Computed values

Crystal & Case & Theory & Remark & Only thermodynamically stable charge state [e] \\
\hline
c-In$_2$O$_3$ & point defect Y$_{In}$, Wyckoff position 24d, coordinated by 6 O at an average distance of 2.19 Å & r²SCAN with HSE06 band edges & a further charge may be stable & 0.00 \\